{"formula": "NbWTe₄", "case": "ultrathin sheet, in-plane uniaxial ε = +3%, ⊥ shortest lattice translation", "xc": "r2SCAN+rVV10", "density of states within about 0.2 eV of the Fermi level [states/eV per atom]": 0.597, "energy relative to the unstrained cell [meV/atom]": 8.439, "uniaxial stress, positive in tension [N/m]": 2.318}
{"formula": "GeSn4C5", "sg": "R3m", "xc": "rev-vdW-DF2", "density of states within about 0.2 eV of the Fermi level [states/eV per atom]": 0.366}
{"formula": "HfTaSi2", "sg": "R-3m", "case": "-2% uniaxial strain along [11-20]", "xc": "DFT-PBEsol", "density of states within about 0.2 eV of the Fermi level [states/eV per atom]": 0.530, "mean Fermi velocity [10⁵ m/s]": 4.700, "energy relative to the unstrained cell [meV/atom]": 1.923, "uniaxial stress, positive in tension [GPa]": -1.692}
{"formula": "orthorhombic NiGe", "sg": "Pnma", "case": "-1.5% uniaxial strain along [001]", "xc": "PBE+rVV10L", "density of states within about 0.2 eV of the Fermi level [states/eV per atom]": 0.276}